DFT results

Compound  Space group  System  Functional  Remark  Result
amorphous Ga-Zn oxide (Ga:Zn = 5:1)  -  O atom (bonded to 2 Ga and 1 Zn; 2.06 Å from the defect) at an O vacancy holding two H (charge +2; as one H on metal and a hydroxyl; the missing O was bonded to 3 Ga; nearest metals Ga at 1.8 Å, Ga at 1.9 Å, Ga at 2.2 Å, Ga at 3.4 Å and Ga at 3.7 Å)  DFT (r2SCAN)  such values missed their lab check; a learned potential made the glass  electric quadrupole coupling constant C_Q of the O-17 nucleus -3.75 MHz; electric field gradient asymmetry parameter 0.86
O interstitial in amorphous In2O3  -  at a site where it rests at charge 0 as a peroxide ion, with O bonded to In at 2.20 Å, In at 2.49 Å, In at 2.58 Å, In at 2.65 Å, and O bonded to In at 2.21 Å, In at 2.27 Å, In at 2.31 Å, Fermi level at the conduction band minimum, against ½O2  hybrid DFT (HSE06)  a learned potential made the glass; not checked against measurements, and a related check on crystals missed; one site in one model  E_f (q = 0) 0.89 eV; E_f (q = -2) 0.81 eV
dissociation of adsorbed C2H4 into adsorbed CH2CH and H on CH-precovered Ir(111) (7.8 CH per nm²)  -  1.03 nm² cell  r²SCAN+rVV10//rev-vdW-DF2  the same calculation in rev-vdW-DF2 missed its lab check on clean surfaces' barriers; any barrier to entering the layer is left out  transition-state energy referenced to the vapor-phase reactant -0.75 eV
C  Fd-3m  interstitial magnesium atom, neutral  PBEsol (partly with r²SCAN force constants) + T-matrix  not checked against measurements; from a small supercell, whose images affect the defect strongly  resonant frequency of phonon–defect scattering 7.6 THz
aqueous cleavage of the Ge-Ge bond of GeH2(GeH3)-GeH3 (a cluster model of germanium) by HF with HCl  -  3 further explicit waters, etchant at 1 mol/L, its parts already together, direct path with no adduct  r²SCAN-D4/SMD//B3LYP-D4  this method missed its lab check  free energy of the pre-reaction complex with respect to the isolated reactants at 25 °C 32.3 kJ/mol; G(TS) − G(separated reactants) at 25 °C for forming Ge-F, breaking Ge-Ge and transferring 2 H 153.8 kJ/mol; ΔG(separated reactants → product complex) at 25 °C 40.8 kJ/mol
amorphous InGaZnO_x (In/Ga/Zn molar ratio 3/2/1)  -  O atom (bonded to 1 In and 2 Ga at 1.81 to 2.16 Å), defect-free, quenched sample 1  LAK on r²SCAN geometries  such values missed their lab check; a learned potential made the glass; the sign means little, as η is near 1  electric quadrupole coupling constant C_Q of the O-17 nucleus -3.85 MHz
t-phase Hf0.5Zr0.5O2 (P42/nmc) with 6.25% Gd (cation-site basis) and 1.56% compensating O vacancies (O-site basis)  -  clamped to the polar phase's (001) plane at -1% biaxial strain, in its own lowest orientation, one quasi-random Hf15Zr15Gd2O63 cell  r²SCAN+rVV10  the tetragonal cell is distorted, and is tetragonal only on average  theoretical density 8.227 g/cc; effective polar-mode frequency 231 1/cm
H2O on a 2×2 GaAs(100) surface terminated in As dimers, one H per dimer  -  coverage 0.78 per nm², intact  r²SCAN+rVV10  -  q_ads (Bader, net) -0.03 e; vacuum level shift ΔE_vac due to adsorption -0.30 eV